Computed values

formula; case; method; remark; Arrhenius activation energy for reaction from the adsorbed state (250 °C) [eV]; log10 of the surface reaction rate constant relative to the adsorbed state, k in s⁻¹, T = 250 °C; log10(k_−1/s⁻¹) for the reverse step at 250 °C; Arrhenius activation energy for desorption of the gaseous product at 250 °C [eV]; log10 k_des (k_des in s⁻¹) for the gaseous product at 250 °C; log10 of the reactive sticking coefficient at 250 °C
methyl-functionalized amorphous SiO2 (model of SiOCH) with 2.8 Si-CH3/nm² and 1.4 OH/nm²; "reaction C4H12NSi* + H2O → C4H13NOSi + H* at a full inhibitor layer of bis(dimethylamino)dimethylsilane (bound by SiMe2(NMe2)2 + H* → SiC4H12N* + C2H7N; 0.7 per nm²), 1.45 nm² periodic slab, gas held at 10 Pa"; transition-state theory on optB88-vdW//r2SCAN+rVV10; "r2SCAN+rVV10 missed its lab check on layers' densities and losses; one patch of a glass that a learned potential made; the slab may have a lower form"; 1.53; -5.0; -2.3; 0.88; 9.7; -17.4